Calculated properties

Within r2SCAN+U+rVV10, VBr₃ (vanadium bromide) (space group P1̄) is found to have an elastic constant (C44) of 6.2 GPa, an elastic constant (C55) of 6.1 GPa, an elastic constant (C66) of 20.1 GPa, an elastic constant (C14) of 0.4 GPa, an elastic constant (C15) of -1.4 GPa and an elastic constant (C16) of -1.6 GPa.

Within r2SCAN, chalcopyrite AgGaS2 (space group I-42d) is found to have a band centre from the valence band top (filled shells, S 3p) of -3.11 eV.

Within r2SCAN+U, Mg3Cr2O8 (space group C2221) is found to have a site moments (Cr) of 0.85 μB.

Within r2SCAN+rVV10, C₂₀H₂₆O₁₆Zn₂ (space group P1̄) is found to have a shear modulus of 10.7 GPa, a Young's modulus of 28.7 GPa, a Poisson ratio of 0.34, a density of 1.92 g/cm³, a hydrostatic bulk modulus of 21.7 GPa and a universal anisotropy index of 9.7.